| Formula | Symmetry | Method | Result |
|---|---|---|---|
| BeCdS$_2$ | P$\bar{4}$m2, no. 115 | DFT-HSE06 | calculated least direct gap 3.23 eV; calculated band gap with spin-orbit coupling 3.21 eV |
| NiPd(NH$_3$)$_4$(C$_2$O$_4$)$_2$·4H$_2$O | I222, no. 23 | r2SCAN+U+rVV10 | calculated least direct gap 3.57 eV |
| Li2Mn3O7 | P-1 | DFT-HSE06 | calculated least direct gap 3.46 eV |
| C6H4N2S4 | P21/c | DFT-HSE06 | calculated least direct gap 2.87 eV; calculated band gap with spin-orbit coupling 2.84 eV |